Calculated properties

ωB97M-V/SMD//B3LYP-D4 run on second transition state in the aqueous cleavage of the Sn-O bond of Sn(OH)3-OIn(OH)2(H2O) (a cluster model of an oxide of In, Ga, Zn or Sn, such as IGZO or ITO) by H3PO4, 3 further explicit waters, etchant at 1 mol/L, a path on which the metal first binds the new group; at this point: H transfer finished: bond order (Wiberg) of the Sn–O linkage to the departing fragment = 0.24, intrinsic atomic orbital (IAO) charge on the Sn center = 1.94 e, intrinsic atomic orbital (IAO) charge of the departing oxygen = -0.74 e
ωB97M-V/SMD//B3LYP-D4 run on third transition state in the aqueous cleavage of the Sn-O bond of Sn(CH3)(OH)2-OSn(OH)2CH3 (a cluster model of a tin-oxo resist) by HF2⁻, 3 further explicit waters, etchant at 1 mol/L, a path on which the metal first binds the new group; at this point: Sn-O breaks finished: bond order (Wiberg) of the Sn–O linkage to the departing fragment = 0.09, intrinsic atomic orbital (IAO) charge on the Sn center = 1.89 e, intrinsic atomic orbital (IAO) charge of the departing oxygen = -0.88 e